Computed values

Formula  Symmetry  Method  Shear modulus μ [GPa]  Young modulus [GPa]
Ni2Pt3  No. 2  r2SCAN meta-GGA  81  217